We ran HSE06 on Si vacancy in alpha-quartz SiO2 (P3221) and found that its metastable trap level E_t − E_v (0/−) is 4.34 eV and its metastable trap depth E_c − E_t (0/−) is 3.44 eV.
We ran r²SCAN+rVV10 with HSE06 band edges on interstitial Te (Te(i)) in ordered Hg0.5Cd0.5Te (P3m1) (defect formation energy minimized over growth conditions) and found that its defect formation energy E^f for a mid-gap Fermi level is 1.52 eV.
We ran r²SCAN with HSE06 band edges on interstitial H in Ca3Ga2P4 (C2/c) (in the growth that favours it most) and found that its formation energy (charge +1, Fermi level at VBM) is 0.82 eV and its formation energy (charge -1, Fermi level at VBM) is 1.77 eV.
We ran r2SCAN on the (-113) facet of B6Ba2O12Zn (P-1) (top layer O, then O and O, from the bulk band edges) and found that its electron affinity (EA) is 1.86 eV.
When the (001) facet of tetragonal CdCu2GeSe4 (top layer a half-occupied layer of Cu, then 2 Se, from the bulk band edges) is calculated with r2SCAN, the ionization energy is 4.83 eV.
When Ca-site La (LaCa) in ordered Ba0.5Ca0.5O (Pnma) (defect formation energy minimized over growth conditions) is calculated with r²SCAN with HSE06 band edges (remark: further charges may be stable), the formation energy (charge +1, Fermi level at VBM) is -3.24 eV.
We ran r²SCAN+rVV10 on the (0001) surface of 3R-NbSe2 (R3m) (ending in Se over Nb) and found that its avg. surface energy γ_s is 0.18 J m⁻², its work of cleavage is 23.0 meV/Å² and its mean surface stress (f_xx + f_yy)/2 (tension positive) is 0.0 N/m.
We ran r²SCAN+rVV10 on the (130) facet of K2MnS2 (Ibam) (top layer K, then a half-occupied layer of S and KS) and found that its average surface stress (f_xx + f_yy)/2 (positive in tension) is 0.3 N/m.